{"formula": "alpha-quartz silicon dioxide", "case": "arsenic atom occupying an oxygen lattice site, total magnetization (μB): 0 for q = +3, 1 for q = +2", "xc": "DD-r²SCAN", "remark": "it has rearranged away from the named sites; a lower electronic state was found; an unsure charge correction; a lower state was found; such values missed their lab check", "relaxation energy in charge state +3, from the equilibrium geometry of charge state +2 [eV]": 1.87, "relaxation energy in charge state +2, from the equilibrium geometry of charge state +3 [eV]": 2.34}
{"formula": "beta-silicon nitride", "case": "silver interstitial, total magnetization (μB): 0 for q = -1, 1 for q = -2", "xc": "DFT-HSE06", "remark": "one charge is never the lowest (negative U); such values missed their lab check", "relaxation energy in charge state -1, from the equilibrium geometry of charge state -2 [eV]": 1.44, "dimensionless Huang–Rhys coupling constant S for the defect relaxing in charge state -1 from its charge -2 geometry": 35, "ħω_eff, charge state q = -1, along the -1/-2 configuration coordinate [meV]": 37, "ħω_eff, charge state q = -2, along the -1/-2 configuration coordinate [meV]": 45, "full width at half maximum of the emission band at 0 K for hole capture at charge -2 [eV]": 0.43}